{"formula": "underdense amorphous InGaZnO4 of density 4.75 g/cm³", "case": "O atom (neighbours Ga at 1.91 Å (which has 4 O), Zn at 2.07 Å (4 O), Zn at 2.09 Å (4 O), Zn at 2.12 Å (4 O)), pristine structure from quench run 1, 1 eV line broadening, absolute energy scale set by the measured peak of ZnO", "xc": "r2SCAN with half a core hole", "remark": "such values missed their lab check; a learned potential made the glass", "leading-edge position of the O K-edge XAS at σ_abs = 0.25 Mb [eV]": 532.05, "spectral centroid Ec of the oxygen K-edge absorption in the range 528 to 548 eV [eV]": 538.60, "1st peak energy in O K-XANES (of 3 peaks) [eV]": 534.2, "position of the 2nd of 3 oxygen K-edge absorption peaks [eV]": 536.9, "O K-edge absorption peak energy (3rd of 3 peaks) [eV]": 539.3}